- CrTi2O6 (space group C2/m): r2SCAN+U volume per atom 9.4 Å³/atom
- CaWO4 (space group I41/a): r2SCAN+rVV10 formation energy -2.91 eV atom⁻¹; vs experiment: formation enthalpy -1645.2 kJ/mol (single crystal, 298 K)
- K₂GeSe₃ (space group P1̄, triclinic): DFT-HSE06 calculated band-gap energy 2.67 eV
- ordered AlSb₀.₅P₀.₅ (space group I4̄2d, tetragonal): r2SCAN's bands fitted to HSE06's (with spin-orbit coupling) electronic band gap used (HSE06 hybrid functional, spin-orbit effects included) 1.71 eV